Calculated properties

formula & symmetry & theory & plasma frequency [eV] & rms Fermi velocity [×10⁵ m/s] & resistivity times mean free path [×10⁻¹⁶ Ω m²] & lowest plasma frequency [eV] & highest plasma frequency [eV] & resistivity times mean free path along best axis [×10⁻¹⁶ Ω m²] \\
\hline
Au₄Y₃Ge₂Si₂ & Immm, orthorhombic & DFT-r2SCAN & 2.84 & 5.99 & 40.1 & 2.12 & 3.88 & 24.1 \\
Ba-Pd-Ag-Au compound Ba₈PdAgAu₂ & P2/m, monoclinic & DFT-r2SCAN & 2.00 & 3.07 & 41.1 & 1.76 & 2.18 & 34.4 \\